Calculations on monoclinic Li₂ZnSiSe₂S₂ (C2, monoclinic) with PBEsol yield a mean atomic volume of 21 Å3/atom. Calculations on orthorhombic KCO₂H (Cmcm, orthorhombic) with SevenNet-0 (machine-learned potential) yield a mean atomic volume of 15 Å3/atom. Calculations on MgSnPAs (Cc) with PET-OMat-S (machine-learned potential) yield a mean atomic volume of 27 Å3/atom. With MACE-MPA-0 (machine-learned potential), we obtain for orthorhombic YCoC₂ (Amm2, orthorhombic) a mean atomic volume of 12 Å3/atom.